We ran HISS on V_O–F complex near the a-ZrO2/a-Al2O3 interface (at a depth of 0.1 Å in amorphous Al2O3 from interface 1) (remark: one site in one model; the glass itself may hold the carrier; the same calculation in HSE06 missed its lab check) and found that its (+1/0) charge transition level above the VBM of amorphous ZrO2 is 5.25 eV.